Relaxed structures from a DFT study of these cases:
- an O vacancy with added N near the interface of amorphous HfO2 on amorphous In2O3
- an O vacancy near the interface of amorphous HfO2 on amorphous In2O3

They can include metastable forms and reference structures, such as a clean host or a free molecule. Learned potentials proposed many of the starting structures, and made any amorphous part.

A periodic cell (Hf40In52NO157, charge +3), relaxed in r2SCAN:
250
Lattice="11 0 0 0 11 0 0 0 26.2338" pbc="T T T"
Hf 7.683 8.129 0.234
Hf 5.596 5.456 0.327
O 9.496 7.157 0.29
O 5.777 9.453 0.271
O 10.929 4.578 0.43
O 3.882 6.402 0.493
O 1.01 0.844 0.561
In 1.782 5.666 0.571
In 9.778 0.226 0.674
O 7.675 0.888 0.761
O 2.671 3.671 0.978
O 2.73 9.714 1.097
In 4.192 8.269 1.333
In 5.671 0.337 1.403
In 0.71 2.896 1.393
O 3.739 1.286 1.589
O 6.491 7.123 1.588
O 8.641 9.378 1.639
O 9.855 1.994 1.92
In 10.747 8.329 1.866
In 7.873 2.873 2.048
O 1.563 7.264 2.036
O 5.57 4.585 2.104
In 2.082 0.171 2.455
O 6.064 2.005 2.659
In 4.171 3.07 2.69
O 0.977 4.765 2.883
O 0.183 10.175 3.04
O 8.167 4.706 3.151
O 1.311 1.968 3.288
O 4.294 7.475 3.343
In 7.481 9.282 3.313
O 5.589 10.199 3.255
In 6.303 6.049 3.44
In 10.114 5.359 3.554
In 2.362 6.44 3.747
O 10.051 7.465 3.689
In 10.25 1.489 3.97
O 8.219 2.023 4.099
O 3.491 4.538 4.138
O 7.138 7.647 4.427
O 2.659 10.588 4.505
In 6.314 0.981 4.599
In 1.585 3.606 4.624
O 4.306 2.032 4.654
In 4.231 9.074 4.784
O 10.415 3.487 4.856
O 7.91 10.478 4.938
In 0.775 9.586 4.998
O 2.245 8.06 5.205
In 8.13 3.762 5.296
O 6.311 5.11 5.384
O 1.316 5.604 5.535
In 8.921 7.587 5.544
O 10.744 0.494 5.712
O 9.194 5.564 5.655
In 4.751 3.74 5.818
In 3.202 0.891 6.142
O 5.094 10.727 6.13
O 6.662 2.499 6.205
O 1.851 2.598 6.439
O 10.361 8.886 6.446
O 4.598 7.955 6.589
In 9.027 10.576 6.655
In 10.785 4.868 6.834
In 2.621 6.754 6.914
In 5.973 6.382 7.138
O 7.568 7.943 7.112
O 4.133 5.229 7.229
O 4.216 2.353 7.49
In 0.364 1.643 7.578
O 9.831 3.155 7.654
O 1.914 10.943 7.667
In 5.735 9.425 7.776
In 6.062 1.482 7.916
O 7.44 10.849 8.038
O 1.502 5.02 8.138
O 10.171 0.13 8.407
O 9.872 6.031 8.431
In 2.964 3.66 8.521
O 1.619 7.714 8.457
O 7.222 5.204 8.598
In 0.478 9.411 8.569
In 8.246 7.248 8.976
O 5.923 7.738 9.02
O 4.761 10.976 9.033
O 1.56 2.194 9.431
In 9.004 3.983 9.399
In 2.747 0.385 9.646
In 0.644 6.201 9.589
O 9.64 8.817 9.57
O 6.572 2.362 9.718
In 8.702 10.943 9.944
O 4.072 4.259 10.136
In 6.085 4.41 10.174
O 1.482 9.952 10.469
O 9.441 1.973 10.606
O 10.604 4.643 10.58
O 6.85 10.1 10.824
In 5.631 0.835 10.901
In 5.777 8.014 11.029
O 7.939 7.291 11.085
In 0.455 2.797 11.185
O 7.903 4.333 11.31
O 3.655 1.066 11.449
O 0.564 7.214 11.425
O 3.691 7.459 11.434
In 9.721 8.262 11.65
O 5.752 5.89 11.751
O 1.84 4.519 11.859
In 3.707 5.35 11.926
O 9.278 10.29 11.933
In 2.099 8.625 11.952
In 8.388 2.639 12.411
O 6.827 1.263 12.531
In 0.117 5.471 12.698
In 7.662 5.916 12.733
O 0.978 1.465 12.845
O 10.287 3.6 13.032
O 6.128 8.69 12.982
In 3.059 2.14 13.147
In 7.402 10.354 13.116
O 4.473 3.653 13.209
O 9.497 6.894 13.328
O 0.546 9.061 13.511
In 10.503 10.871 13.475
O 3.367 8.888 13.746
O 9.277 1.503 14.031
O 7.272 3.611 14.244
O 1.714 3.637 14.336
Hf 5.055 7.881 14.393
O 3.935 6.06 14.45
O 6.528 6.177 14.524
O 8.945 9.48 14.522
O 0.702 6.255 14.61
O 3.653 0.734 14.66
Hf 0.13 2.518 14.664
Hf 5.398 4.325 14.852
In 2.202 10.136 14.93
O 6.935 0.389 15.145
Hf 10.508 7.918 15.1
O 0.569 0.398 15.289
Hf 2.299 5.241 15.351
Hf 8 2.2 15.604
O 6.596 8.488 15.624
O 9.717 3.56 15.708
O 1.407 8.406 15.947
O 3.651 3.75 15.987
N 4.097 9.122 15.973
Hf 4.985 0.822 16.172
O 9.173 6.437 16.17
O 5.938 2.606 16.271
Hf 8.06 10.014 16.394
Hf 7.216 6.812 16.517
O 9.178 0.784 16.591
O 0.885 2.428 16.674
O 3.938 8.083 16.669
O 5.742 5.351 16.752
O 9.976 9.155 16.788
Hf 9.402 4.682 17.306
O 1.772 5.105 17.262
O 6.043 10.526 17.33
Hf 0.094 0.753 17.459
O 8.038 3.197 17.508
O 3.574 1.064 17.561
Hf 2.573 3.139 17.673
Hf 2.027 8.35 17.845
O 7.77 8.333 17.812
Hf 6.266 3.976 18.072
O 1.348 10.239 18.065
O 0.343 7.338 18.234
O 7.692 5.596 18.29
O 4.436 3.303 18.596
O 8.38 10.421 18.733
O 10.628 4.389 18.786
Hf 9.726 8.62 18.806
O 1.519 1.684 18.985
O 10.081 1.525 19.072
Hf 6.477 9.716 19.103
O 2.866 6.688 19.204
O 3.276 9.177 19.296
Hf 2.943 0.208 19.449
O 5.789 7.877 19.406
Hf 1.068 5.785 19.47
O 2.171 3.974 19.619
O 5.012 10.912 19.864
O 9.028 7.185 19.956
O 6.096 4.479 20.096
Hf 0.227 2.882 20.182
Hf 7.114 6.41 20.262
O 10.364 9.849 20.262
Hf 8.905 0.572 20.441
Hf 3.965 7.658 20.524
O 7.196 1.807 20.613
Hf 4.105 3.599 20.571
O 0.515 7.37 20.751
O 3.583 1.688 20.878
O 7.171 10.221 21.044
O 0.238 4.855 21.207
O 1.851 10.741 21.218
O 8.41 5.112 21.29
O 9.57 2.446 21.362
O 5.409 6.632 21.483
Hf 5.653 0.764 21.608
Hf 0.775 9.098 21.76
Hf 7.445 3.479 21.868
O 3.192 4.761 21.924
Hf 9.861 6.505 21.9
O 1.076 2.446 22.007
O 7.748 7.558 22.013
O 2.754 8.06 22.045
O 5.366 2.825 22.168
O 9.296 0.098 22.39
O 9.962 8.495 22.663
O 4.229 10.875 22.713
Hf 2.459 1.038 22.828
Hf 8.017 9.536 22.897
Hf 1.304 4.406 23.049
O 6.418 4.792 23.176
O 0.622 6.408 23.234
Hf 10.204 1.746 23.323
Hf 6.423 6.81 23.4
O 6.757 0.324 23.504
O 8.2 2.787 23.551
Hf 4.405 4.409 23.624
O 6.114 8.841 23.618
O 0.789 0.564 23.842
O 2.962 2.83 23.782
O 1.115 9.011 23.826
O 9.191 6.249 23.916
O 10.749 3.617 24.029
O 4.511 6.446 23.951
Hf 2.575 7.299 24.022
O 2.491 5.206 24.506
Hf 4.986 10.283 24.551
Hf 10.435 7.851 24.716
O 3.119 0.442 24.848
O 8.534 8.987 24.8
O 3.474 8.907 24.935
O 9.318 1.099 25.047
Hf 7.394 1.767 25.131
In 9.369 4.709 25.325
O 6.875 6.55 25.39
O 4.972 3.86 25.489
Hf 1.724 10.127 25.542
O 5.454 1.106 25.582
O 1.237 7.333 25.617
In 3.522 2.247 25.87
O 7.779 3.613 26.207
O 10.84 9.495 26.229

A periodic cell (Hf40In52NO157, charge +4, net moment 1 μB), relaxed in r2SCAN:
250
Lattice="11 0 0 0 11 0 0 0 26.2338" pbc="T T T"
O 10.858 9.464 0.03
Hf 7.695 8.133 0.234
O 5.829 9.461 0.248
O 9.503 7.149 0.308
Hf 5.556 5.465 0.351
O 10.972 4.527 0.465
In 9.771 0.193 0.601
O 1.068 0.764 0.551
In 1.824 5.616 0.553
O 3.866 6.433 0.581
O 7.71 0.861 0.705
O 2.704 3.63 0.982
O 2.718 9.549 1.202
In 0.753 2.782 1.276
In 5.748 0.327 1.389
In 4.38 8.285 1.444
O 3.788 1.224 1.581
O 6.469 7.196 1.668
O 8.63 9.357 1.683
O 9.896 1.931 1.853
In 10.643 8.373 1.935
In 7.94 2.869 2.041
O 5.576 4.585 2.12
O 1.467 7.221 2.122
In 2.141 0.141 2.476
O 6.119 1.998 2.634
In 4.192 3.029 2.699
O 1.095 5.078 2.864
O 8.262 4.746 2.989
O 0.209 10.2 3.087
O 1.399 2.026 3.215
O 5.615 10.133 3.214
O 4.261 7.506 3.429
In 7.476 9.154 3.371
In 6.511 5.92 3.461
In 10.138 5.378 3.585
O 10.018 7.49 3.761
In 10.315 1.427 3.879
In 2.457 6.46 3.899
O 8.284 2.016 4.086
O 3.514 4.482 4.175
O 7.171 7.547 4.543
O 2.681 10.565 4.504
In 6.364 0.948 4.558
O 4.365 1.976 4.641
O 10.489 3.47 4.607
In 1.599 3.625 4.653
In 4.251 9.062 4.874
O 7.904 10.439 4.934
In 0.804 9.599 5.065
O 2.252 8.063 5.345
O 6.441 4.98 5.408
In 8.328 3.582 5.504
O 1.336 5.574 5.611
O 10.732 0.493 5.679
O 9.275 5.479 5.676
In 8.968 7.51 5.693
In 4.826 3.686 5.812
In 3.221 0.862 6.13
O 6.719 2.372 6.211
O 5.118 10.669 6.161
O 1.846 2.563 6.438
O 10.372 8.898 6.49
O 4.637 7.883 6.643
In 9.014 10.577 6.647
In 10.806 4.945 7.033
In 6.038 6.306 7.12
In 2.665 6.737 7.064
O 4.209 5.163 7.247
O 7.577 7.857 7.236
O 9.673 3.094 7.365
In 0.361 1.563 7.531
O 4.235 2.3 7.458
O 1.9 10.86 7.586
In 6.03 1.328 7.848
In 5.757 9.296 7.866
O 7.437 10.738 8.072
O 1.606 5.036 8.175
O 10.149 6.515 8.279
O 10.159 0.076 8.396
In 2.98 3.582 8.495
O 7.315 5.14 8.582
In 0.369 9.217 8.579
O 1.778 7.698 8.699
O 4.752 10.915 8.999
In 8.318 7.113 9.089
O 5.858 7.61 9.136
In 8.704 3.448 9.281
O 1.555 2.126 9.369
In 2.696 0.278 9.559
O 6.67 2.366 9.574
In 0.696 6.055 9.743
O 9.569 8.824 9.729
O 10.447 4.337 9.903
In 8.674 10.79 9.971
O 4.078 4.105 10.169
In 6.066 4.479 10.156
O 1.337 9.976 10.454
O 9.373 1.793 10.613
In 5.651 0.8 10.822
O 6.764 10.016 10.854
In 0.39 2.897 11.048
In 5.842 7.996 11.146
O 7.91 7.221 11.191
O 3.662 0.92 11.335
O 7.845 4.27 11.277
O 1.624 4.757 11.487
O 0.424 7.154 11.498
O 5.699 5.845 11.788
In 9.624 8.262 11.845
In 3.625 5.207 11.928
O 3.656 7.439 11.946
In 1.903 8.635 11.903
O 9.065 10.322 12.069
In 8.323 2.6 12.358
O 6.716 1.274 12.524
O 1.026 1.621 12.757
O 10.246 3.678 12.832
In 7.611 5.777 12.838
In 3.152 1.976 13.006
In 0.188 5.53 12.977
O 4.468 3.505 13.138
O 5.886 8.753 13.144
In 7.236 10.357 13.235
In 10.547 0.048 13.272
O 9.404 6.778 13.444
O 0.131 9.05 13.35
O 2.99 9.204 13.615
O 9.274 1.63 14
Hf 4.355 7.782 14.02
O 3.795 5.799 14.061
O 7.256 3.856 14.204
O 1.51 4.066 14.233
Hf 0.148 2.7 14.585
O 6.301 6.456 14.575
O 3.685 0.888 14.708
O 8.634 9.352 14.711
Hf 5.269 4.385 14.8
O 0.672 6.486 14.818
In 2.183 10.458 14.988
O 0.477 0.597 15.144
Hf 10.341 8.061 15.144
O 6.973 0.497 15.161
Hf 2.316 5.506 15.54
Hf 8.018 2.355 15.556
O 4.92 9.354 15.6
O 9.724 3.705 15.656
O 1.113 8.901 15.82
O 3.56 3.847 15.938
O 3.284 7.305 16.027
Hf 5.071 0.932 16.233
O 5.938 2.747 16.18
O 9.068 6.516 16.208
Hf 7.09 6.821 16.44
N 4.053 9.687 16.431
Hf 8.148 10.245 16.524
O 9.229 0.964 16.599
O 0.951 2.526 16.584
O 5.656 5.362 16.715
O 9.833 9.083 16.959
O 6.984 8.61 17.165
Hf 9.389 4.793 17.306
Hf 0.151 0.894 17.437
O 1.794 5.111 17.429
Hf 2.22 8.407 17.411
O 8.044 3.296 17.462
O 6.331 0.071 17.553
O 3.632 1.172 17.604
Hf 2.595 3.162 17.687
O 1.419 10.357 17.915
Hf 6.263 4.053 18.051
O 0.655 7.4 18.128
O 7.617 5.702 18.22
O 4.444 3.418 18.566
O 10.62 4.476 18.786
O 8.489 10.202 18.775
O 1.493 1.702 18.947
O 10.065 1.563 19.047
Hf 10.131 8.658 18.981
O 3.163 9.057 19.145
Hf 6.492 9.732 19.062
Hf 2.909 0.148 19.385
Hf 1.225 5.816 19.427
O 5.838 7.883 19.393
O 3.134 6.368 19.551
O 2.154 3.909 19.662
O 8.901 7.396 19.772
O 4.929 10.703 19.927
O 6.134 4.516 20.101
Hf 0.218 2.944 20.154
Hf 7.108 6.467 20.279
Hf 8.914 0.571 20.421
O 10.521 10.024 20.37
Hf 4.019 7.743 20.535
O 7.192 1.806 20.574
Hf 4.113 3.646 20.552
O 0.388 7.519 20.604
O 3.664 1.694 20.786
O 7.185 10.226 21.009
O 0.294 4.937 21.189
O 8.479 5.157 21.222
O 1.965 10.729 21.203
O 9.568 2.485 21.333
O 5.451 6.724 21.537
Hf 5.639 0.77 21.561
Hf 7.478 3.505 21.806
Hf 0.855 9.139 21.832
Hf 9.887 6.546 21.901
O 1.094 2.483 21.979
O 3.214 4.723 21.985
O 7.823 7.547 22.034
O 2.737 8.065 22.056
O 5.388 2.845 22.152
O 9.246 0.151 22.377
O 10 8.54 22.689
O 4.245 10.918 22.73
Hf 2.473 1.06 22.817
Hf 8.027 9.562 22.892
Hf 1.328 4.432 23.025
O 6.465 4.811 23.14
O 0.659 6.464 23.189
Hf 10.22 1.778 23.274
Hf 6.461 6.814 23.426
O 6.763 0.321 23.484
O 8.204 2.798 23.505
Hf 4.456 4.383 23.619
O 6.139 8.842 23.609
O 0.781 0.537 23.714
O 3.007 2.805 23.812
O 9.243 6.254 23.927
O 1.156 9.002 23.892
O 10.775 3.637 24.021
O 4.551 6.417 24.002
Hf 2.613 7.287 24.04
O 2.491 5.203 24.523
Hf 5.01 10.292 24.534
Hf 10.458 7.86 24.737
O 8.549 8.997 24.813
O 3.104 0.397 24.874
O 9.356 1.124 25.006
O 3.528 8.883 24.952
Hf 7.421 1.778 25.088
In 9.408 4.706 25.346
O 6.88 6.542 25.443
O 4.997 3.868 25.507
O 5.477 1.112 25.562
O 1.265 7.31 25.649
Hf 1.8 10.037 25.623
In 3.576 2.212 25.865
O 7.834 3.582 26.187

A periodic cell (Hf40In52NO157, charge +4, net moment 1 μB), relaxed in r2SCAN:
250
Lattice="11 0 0 0 11 0 0 0 26.2338" pbc="T T T"
O 7.788 3.675 0.006
O 10.87 9.483 0.026
Hf 5.737 5.375 0.349
O 9.532 7.155 0.33
Hf 7.701 8.117 0.272
O 5.809 9.393 0.285
O 0.061 4.534 0.423
O 4.01 6.332 0.461
In 9.799 0.236 0.641
O 1.051 0.794 0.586
In 1.889 5.652 0.551
O 7.705 0.901 0.719
O 2.767 3.65 0.977
O 2.801 9.658 1.102
In 5.739 0.278 1.424
In 0.807 2.87 1.433
In 4.233 8.185 1.363
O 3.803 1.24 1.593
O 6.623 7.006 1.61
O 8.664 9.37 1.666
O 9.921 1.976 1.901
In 10.788 8.296 1.927
O 1.637 7.232 2.035
In 7.933 2.824 2.09
O 5.644 4.512 2.127
In 2.16 0.121 2.473
O 6.128 1.94 2.677
In 4.231 3.01 2.724
O 1.062 4.735 2.906
O 0.258 10.13 3.075
O 8.268 4.639 3.157
O 1.409 1.925 3.297
O 5.679 10.122 3.268
O 4.345 7.422 3.35
In 7.563 9.173 3.377
In 6.477 5.919 3.479
In 10.194 5.301 3.619
O 10.104 7.421 3.744
In 2.417 6.387 3.78
In 10.336 1.405 3.935
O 8.3 1.921 4.105
O 3.557 4.472 4.176
O 7.225 7.544 4.503
O 2.748 10.509 4.494
In 6.385 0.898 4.597
O 4.381 1.957 4.67
In 1.638 3.566 4.669
O 10.488 3.397 4.798
In 4.307 8.994 4.808
In 0.866 9.535 5.036
O 7.951 10.384 4.991
O 2.314 7.992 5.267
In 8.304 3.595 5.419
O 6.43 4.992 5.425
O 1.357 5.548 5.577
O 10.811 0.429 5.696
O 9.275 5.466 5.686
In 9.012 7.492 5.658
In 4.839 3.667 5.831
In 3.268 0.816 6.133
O 6.742 2.387 6.212
O 5.174 10.654 6.165
O 1.915 2.526 6.462
O 10.443 8.843 6.485
O 4.688 7.863 6.595
In 9.094 10.534 6.665
In 10.836 4.856 6.957
In 2.682 6.684 6.997
In 6.063 6.292 7.138
O 7.629 7.84 7.219
O 4.228 5.142 7.27
In 0.413 1.55 7.543
O 4.284 2.264 7.495
O 9.747 3.045 7.464
O 1.97 10.832 7.604
In 5.818 9.291 7.801
In 6.102 1.33 7.861
O 7.507 10.734 8.082
O 1.609 4.954 8.154
O 10.19 6.402 8.251
O 10.242 0.039 8.401
In 3.03 3.56 8.513
In 0.467 9.203 8.546
O 7.352 5.13 8.61
O 1.822 7.635 8.657
In 8.407 7.08 9.042
O 4.834 10.888 9.018
O 5.878 7.609 9.085
In 8.783 3.473 9.313
O 1.608 2.104 9.407
In 2.779 0.272 9.558
O 6.719 2.361 9.603
In 0.727 6.011 9.701
O 9.649 8.78 9.695
In 8.774 10.774 9.954
O 10.466 4.365 10.102
O 4.125 4.12 10.185
In 6.112 4.466 10.18
O 1.412 9.951 10.409
O 9.432 1.785 10.61
In 5.723 0.792 10.819
O 6.864 10.017 10.878
In 0.456 2.838 11.095
In 5.978 7.993 11.068
O 7.986 7.174 11.152
O 3.736 0.924 11.346
O 7.862 4.252 11.329
O 0.478 7.109 11.47
O 1.686 4.711 11.558
O 5.735 5.863 11.837
In 9.694 8.232 11.808
In 1.938 8.599 11.84
In 3.665 5.199 11.946
O 3.722 7.426 11.874
O 9.207 10.303 12.029
In 8.403 2.567 12.354
O 6.77 1.27 12.545
O 1.069 1.561 12.845
O 10.289 3.617 12.884
In 0.195 5.487 12.947
In 7.657 5.763 12.861
In 3.2 1.877 13.065
O 6.099 8.716 13.118
O 4.395 3.527 13.2
In 7.37 10.383 13.194
O 9.447 6.779 13.435
O 0.224 8.954 13.39
In 10.576 10.926 13.427
O 3.073 9.236 13.466
Hf 4.502 7.856 13.816
O 9.3 1.563 14.022
O 7.243 3.775 14.205
O 3.812 5.922 14.214
O 1.504 4.005 14.293
Hf 0.154 2.618 14.638
O 6.403 6.33 14.576
O 8.8 9.488 14.634
O 3.791 0.732 14.728
Hf 5.297 4.361 14.82
O 0.678 6.425 14.822
In 2.316 10.282 15.035
O 6.952 0.448 15.226
O 0.593 0.469 15.246
Hf 10.351 7.997 15.151
Hf 8.009 2.361 15.544
Hf 2.294 5.396 15.511
O 9.715 3.713 15.627
O 4.341 9.076 15.745
O 3.534 3.776 15.942
O 1.28 8.721 15.883
O 5.922 2.68 16.2
O 8.947 6.557 16.174
N 4.555 7.801 16.182
Hf 5.087 0.853 16.313
Hf 6.926 6.826 16.51
Hf 8.196 10.275 16.49
O 9.275 1.012 16.576
O 0.905 2.49 16.631
O 3.441 7.208 16.614
O 5.584 5.268 16.739
O 9.865 9.126 16.886
O 7.03 8.704 17.018
Hf 9.366 4.834 17.256
O 8.044 3.295 17.427
O 1.757 5.102 17.405
Hf 0.111 0.822 17.474
O 3.449 0.976 17.506
Hf 2.566 3.138 17.675
Hf 1.927 8.302 17.713
O 6.176 10.986 17.734
Hf 6.257 3.987 18.054
O 0.24 7.226 18.1
O 7.6 5.657 18.213
O 0.999 10.111 18.276
O 4.456 3.223 18.531
O 3.347 9.288 18.703
O 8.53 10.369 18.665
O 10.562 4.422 18.765
O 1.503 1.664 18.972
O 5.679 7.673 19.05
Hf 9.963 8.741 18.962
Hf 6.616 9.496 19.048
O 10.065 1.56 19.062
O 2.686 6.955 19.33
Hf 2.873 0.135 19.397
Hf 1.072 5.791 19.427
O 8.233 7.936 19.457
O 2.188 3.95 19.617
O 6.039 4.505 20.083
Hf 0.204 2.921 20.154
Hf 7.012 6.5 20.258
O 4.915 10.101 20.292
Hf 8.902 0.588 20.445
Hf 4.032 8.087 20.372
Hf 4.161 3.509 20.534
O 10.359 9.99 20.478
O 3.841 1.509 20.641
O 7.145 1.793 20.585
O 0.023 7.465 20.56
O 7.292 10.212 20.988
O 8.483 5.168 21.078
O 0.277 4.869 21.191
O 1.908 10.688 21.204
O 9.556 2.484 21.347
O 5.402 7.024 21.41
Hf 5.697 0.61 21.599
Hf 7.452 3.516 21.772
Hf 0.766 9.08 21.813
O 1.136 2.436 21.937
O 3.247 4.674 21.885
O 2.656 8.095 21.902
O 7.868 7.462 22.021
Hf 9.867 6.419 22.052
O 5.368 2.812 22.166
O 9.244 0.177 22.444
O 9.976 8.482 22.765
O 4.222 10.961 22.791
Hf 2.438 1.025 22.863
O 6.415 4.925 22.93
Hf 8.087 9.552 22.906
Hf 1.384 4.384 22.996
O 0.748 6.454 23.074
Hf 10.192 1.797 23.319
Hf 6.357 6.905 23.375
O 6.76 0.356 23.469
O 8.149 2.872 23.513
O 6.155 8.92 23.544
Hf 4.452 4.392 23.561
O 0.764 0.595 23.821
O 2.983 2.813 23.771
O 4.479 6.459 23.814
O 1.144 9.049 23.844
Hf 2.577 7.304 23.934
O 10.774 3.673 23.96
O 9.35 6.218 24.021
O 2.529 5.203 24.462
Hf 4.998 10.291 24.568
Hf 10.46 7.906 24.797
O 8.539 9.016 24.836
O 3.104 0.444 24.895
O 3.511 8.897 24.88
O 9.326 1.219 25.053
Hf 7.378 1.837 25.115
O 6.861 6.589 25.335
O 5.1 3.829 25.401
In 9.46 4.68 25.412
O 5.482 1.081 25.595
O 1.282 7.3 25.575
Hf 1.781 10.098 25.606
In 3.598 2.245 25.873

A periodic cell (Hf40In52NO157, net moment 1 μB), relaxed in r2SCAN:
250
Lattice="11 0 0 0 11 0 0 0 26.2338" pbc="T T T"
O 10.88 9.494 -0.001
Hf 7.707 8.16 0.218
O 5.856 9.486 0.212
Hf 5.507 5.536 0.296
O 9.518 7.155 0.251
O 10.986 4.574 0.397
O 1.074 0.832 0.546
O 3.832 6.516 0.525
In 9.837 0.243 0.612
O 7.739 0.865 0.713
In 1.768 5.723 0.669
O 2.72 3.695 0.974
O 2.807 9.684 1.116
In 5.741 0.358 1.364
In 0.768 2.91 1.396
In 4.354 8.327 1.466
O 3.786 1.283 1.568
O 6.448 7.237 1.636
O 8.663 9.338 1.665
O 9.908 1.99 1.863
In 10.701 8.355 1.921
In 7.939 2.888 2.022
O 5.551 4.643 2.062
O 1.49 7.3 2.124
In 2.137 0.159 2.455
O 6.106 2.041 2.603
In 4.191 3.082 2.678
O 1.021 4.784 2.869
O 8.25 4.765 2.961
O 0.188 10.217 3.064
O 5.613 10.145 3.164
O 1.374 1.964 3.267
In 7.479 9.171 3.339
In 6.482 5.938 3.437
O 4.248 7.485 3.42
In 10.143 5.344 3.599
O 10.002 7.467 3.745
In 2.353 6.454 3.818
In 10.284 1.416 3.892
O 8.248 2.01 4.06
O 3.499 4.502 4.165
In 6.341 0.949 4.538
O 7.139 7.568 4.512
O 2.678 10.546 4.479
O 4.353 1.978 4.618
In 1.573 3.606 4.648
O 10.43 3.423 4.721
In 4.227 9.029 4.87
O 7.894 10.443 4.918
In 0.788 9.592 5.041
O 2.229 8.05 5.321
O 6.418 4.981 5.387
In 8.304 3.563 5.512
O 1.276 5.581 5.563
O 10.711 0.47 5.683
O 9.225 5.481 5.664
In 8.943 7.513 5.659
In 4.799 3.687 5.797
In 3.208 0.851 6.111
O 5.101 10.654 6.138
O 6.694 2.364 6.205
O 1.841 2.547 6.43
O 10.361 8.882 6.479
O 4.614 7.872 6.646
In 8.995 10.551 6.651
In 10.762 4.927 7.001
In 2.628 6.717 7.018
In 6.017 6.295 7.121
O 4.176 5.156 7.229
O 7.56 7.858 7.212
O 9.641 3.083 7.401
In 0.339 1.563 7.522
O 4.22 2.294 7.452
O 1.888 10.855 7.578
In 6.016 1.327 7.855
In 5.739 9.29 7.861
O 1.565 5.009 8.135
O 7.421 10.733 8.073
O 10.112 6.478 8.278
O 10.146 0.07 8.398
In 2.964 3.58 8.495
O 7.292 5.132 8.579
In 0.369 9.22 8.569
O 1.755 7.675 8.663
O 4.736 10.902 8.998
In 8.288 7.12 9.081
O 5.874 7.608 9.132
In 8.691 3.454 9.306
O 1.528 2.129 9.356
In 2.683 0.289 9.553
O 6.632 2.364 9.586
In 0.684 6.04 9.719
O 9.563 8.818 9.717
O 10.43 4.344 9.957
In 8.661 10.784 9.982
O 4.041 4.184 10.147
In 6.042 4.466 10.158
O 1.339 9.967 10.438
O 9.35 1.791 10.619
In 5.629 0.796 10.839
O 6.742 10.01 10.854
In 0.37 2.871 11.055
O 7.902 7.233 11.187
In 5.802 7.993 11.158
O 3.637 1.01 11.304
O 7.828 4.251 11.287
O 1.638 4.739 11.496
O 0.437 7.141 11.469
O 5.711 5.851 11.752
In 9.631 8.244 11.835
In 3.633 5.285 11.946
O 3.682 7.491 11.899
In 1.907 8.631 11.9
O 9.07 10.31 12.073
In 8.317 2.591 12.393
O 6.718 1.254 12.526
O 0.988 1.598 12.74
O 10.239 3.661 12.848
In 7.607 5.783 12.822
In 3.101 2.069 12.988
In 0.196 5.506 12.953
O 4.479 3.563 13.09
O 5.917 8.737 13.163
In 7.247 10.342 13.246
In 10.559 0.001 13.315
O 0.115 9.001 13.323
O 9.423 6.738 13.417
O 2.954 9.22 13.608
O 9.275 1.588 14.013
O 3.838 5.859 14.079
Hf 4.368 7.911 14.147
O 7.265 3.772 14.198
O 1.543 4.008 14.222
O 3.696 1.025 14.641
Hf 0.14 2.676 14.588
O 6.394 6.399 14.558
O 8.67 9.316 14.713
Hf 5.285 4.309 14.801
O 0.694 6.435 14.791
Hf 10.378 8.025 15.144
In 2.285 10.486 15.077
O 6.997 0.433 15.157
O 0.514 0.582 15.158
Hf 2.355 5.501 15.527
O 4.882 9.453 15.535
Hf 7.964 2.295 15.581
O 9.714 3.673 15.651
O 1.092 8.857 15.792
O 3.567 3.846 15.922
O 3.328 7.275 16.063
Hf 5.005 0.585 16.191
O 5.93 2.682 16.189
O 9.093 6.478 16.204
Hf 7.114 6.796 16.418
N 3.847 9.852 16.521
Hf 8.172 10.199 16.527
O 9.242 0.917 16.605
O 0.937 2.529 16.594
O 5.679 5.343 16.688
O 9.84 9.027 16.971
O 7.015 8.571 17.192
Hf 9.4 4.755 17.295
Hf 2.331 8.488 17.347
Hf 0.152 0.889 17.432
O 1.822 5.1 17.418
O 8.07 3.249 17.477
O 6.436 0.078 17.576
O 3.635 1.234 17.643
Hf 2.627 3.114 17.664
O 1.405 10.362 17.927
Hf 6.261 3.995 17.99
O 0.726 7.401 18.127
O 7.625 5.665 18.2
O 4.435 3.493 18.556
O 10.637 4.468 18.777
O 8.525 10.149 18.799
O 10.057 1.567 19.039
O 1.48 1.679 18.96
Hf 10.203 8.619 18.966
Hf 6.511 9.716 19.039
Hf 2.924 0.137 19.342
O 3.076 9.004 19.266
Hf 1.27 5.813 19.373
O 5.845 7.863 19.407
O 2.156 3.876 19.647
O 3.206 6.261 19.613
O 8.981 7.324 19.768
O 4.936 10.688 19.893
Hf 0.234 2.945 20.139
O 6.175 4.482 20.08
Hf 7.133 6.434 20.236
Hf 8.934 0.549 20.401
O 10.561 10.011 20.355
Hf 4.12 3.673 20.529
Hf 4.039 7.695 20.549
O 7.213 1.79 20.561
O 0.444 7.512 20.601
O 3.692 1.702 20.753
O 7.184 10.229 20.997
O 0.315 4.948 21.168
O 8.482 5.154 21.233
O 1.981 10.754 21.219
O 9.579 2.489 21.322
Hf 5.634 0.772 21.515
O 5.498 6.664 21.545
Hf 7.487 3.49 21.785
Hf 0.903 9.134 21.803
Hf 9.905 6.561 21.853
O 1.101 2.488 21.979
O 3.221 4.721 21.975
O 7.84 7.577 21.978
O 5.4 2.847 22.13
O 2.776 8.03 22.085
O 9.271 0.15 22.359
O 10.026 8.553 22.656
O 4.268 10.929 22.712
Hf 2.49 1.075 22.809
Hf 8.034 9.567 22.866
Hf 1.331 4.457 23.013
O 6.498 4.782 23.159
O 0.629 6.468 23.199
Hf 10.232 1.79 23.263
Hf 6.549 6.788 23.407
O 6.782 0.305 23.477
O 8.21 2.759 23.477
Hf 4.469 4.399 23.603
O 6.157 8.82 23.592
O 0.81 0.571 23.75
O 3.018 2.825 23.803
O 9.184 6.286 23.872
O 1.179 9.022 23.863
O 10.754 3.663 23.98
O 4.623 6.417 24.04
Hf 2.649 7.295 24.066
O 2.522 5.226 24.474
Hf 5.042 10.299 24.52
Hf 10.473 7.881 24.701
O 3.14 0.433 24.846
O 8.559 9.007 24.784
O 3.545 8.917 24.919
O 9.377 1.112 24.992
Hf 7.45 1.773 25.085
In 9.406 4.762 25.324
O 6.921 6.539 25.441
O 5.497 1.135 25.548
O 4.996 3.89 25.497
O 1.266 7.33 25.618
Hf 1.807 10.099 25.585
In 3.558 2.252 25.863
O 7.875 3.566 26.15
